Compound & Space group & Theory & Remark & Net moment [μB per atom] \\
\hline
La4Sc3O10 & I4/mmm & DFT (PBE) & - & 0.0 \\
NaMnSiO$_{4}$ & Pnma & r2SCAN+U+rVV10 & - & 0.6 \\
Ba$_{4}$Fe$_{2}$O$_{7}$ & P4/mmm & r2SCAN+U & - & 0.0 \\
VMoO3 & R3c & r2SCAN+U & - & 0.0 \\
RbNbO$_{3}$ & I4/m & r2SCAN meta-GGA & - & 0.0 \\
Ba$_{2}$CoO$_{3}$ & C2/m & r2SCAN+U & - & 0.0 \\
BaHfSe3 & Pnma & r2SCAN+D3 & - & 0.0 \\
SiO$_{2}$ & Immm & r2SCAN meta-GGA & - & 0.0 \\
Na$_{3}$TiF$_{8}$ & Cmcm & r2SCAN meta-GGA & the magnetic order is undecided & 0.0 \\
CrCl2 & Pnnm & DFT (PBE) & - & 0.0 \\
Tl$_{2}$TaF$_{6}$ & F$\bar{4}$3m & r2SCAN meta-GGA & - & 0.1 \\
RbAlMo2O8 & P-3 & r2SCAN meta-GGA & - & 0.0 \\
MoGa2 & Cmcm & r2SCAN meta-GGA & - & 0.0 \\
cubic K$_{2}$CrF$_{6}$ & - & r2SCAN+U & the magnetic order is undecided & 0.2 \\
AgMnF3 & R3 & r2SCAN meta-GGA & the magnetic order is undecided & 0.5 \\
Li$_{3}$FeN$_{2}$ & P2$_{1}$/m & r2SCAN meta-GGA & - & 0.0 \\
LiScS$_{2}$ & R$\bar{3}$m & DFT (PBE) & - & 0.0 \\
Lu$_{2}$Te$_{3}$ & Fddd & r2SCAN+rVV10 & - & 0.0 \\
ThCoB4 & P4/mmm & r2SCAN meta-GGA & - & 0.0 \\
1T-TiSeS & P3m1 & r2SCAN+rVV10 & - & 0.0 \\
Mn$_{2}$OF$_{3}$ & Cmcm & r2SCAN+U & - & 1.5 \\
CaPb$_{3}$N & Pm$\bar{3}$m & DFT (PBE) & - & 0.1 \\
Sr$_{3}$Cr$_{2}$W$_{2}$O$_{12}$ & P$\bar{4}$m2 & r2SCAN meta-GGA & - & 0.0 \\
BaInPb & P6$_{3}$/mmc & r2SCAN meta-GGA & - & 0.0 \\
Mn$_{2}$Fe$_{4}$GeSi & R$\bar{3}$m & r2SCAN meta-GGA & - & 0.0 \\
cubic perovskite RbHgF$_{3}$ & Pm$\bar{3}$m & PBE0 & - & 0.0 \\
USi & Pnma & DFT (PBE) & - & 0.0 \\
Na$_{2}$Fe$_{5}$O$_{8}$ & C2 & r2SCAN meta-GGA & - & 0.3 \\
Eu$_{3}$Cu$_{2}$P$_{2}$N & R$\bar{3}$m & DFT (PBE) & - & 2.5 \\
ZnBe$_{2}$N$_{2}$ & Cm & r2SCANh & - & 0.0 \\
Li$_{5}$Ti$_{3}$O$_{8}$ & P2/m & r2SCAN+U & - & 0.0 \\
U$_{2}$AsN$_{2}$ & P$\bar{3}$m1 & r2SCAN meta-GGA & - & 0.6 \\